First-principles data

r²SCAN predicts that an O atom (bonded to 1 In and 3 Ga; 3.21 Å from the defect) at an O vacancy holding one H (charge +1; as H on metal; the missing O was bonded to 2 Ga and 1 Zn; nearest metals Ga at 1.8 Å, Zn at 2.0 Å, Ga at 2.8 Å, Zn at 3.2 Å and In at 3.3 Å) in amorphous InGaZnO4 (remark: such values missed their lab check; a learned potential made the glass) has a ¹⁷O NMR quadrupolar coupling parameter C_Q of -3.59 MHz and a η (EFG) of 0.88.